DFT results

AlCpCl adsorbed on Al/Rh-terminated RhAl(110) by rev-vdW-DF2 (remark: some starts fell apart, so it may be short-lived) → Al–Cl bond distance in the adsorbate 2.14 Å